We ran HSE on an O vacancy with added 2 F near the interface of SiO2 on Si0.5Ge0.5(001) strained to Si (0.3 Å deep in Si0.5Ge0.5, measured from interface 1) (remark: one site in one model) and found that its net spin moment of the cell at charge 0 is 0.00 μB.

We ran HSE on H interstitial near the Ge(001) interface with Al2O3 (1.8 Å into the amorphous Al2O3 from interface 1, the upper (001) face of Ge against Al2O3, bonded to 1 O at charge +1, bonded to 1 O at charge -1) (remark: one site in one model) and found that its net spin moment of the cell at charge +1 is 0.00 μB, its minimum bond length at the H atom (H–O bond), charge state +1 is 0.983 Å and its IAO charge of the H atom, charge state +1 is 0.38 e.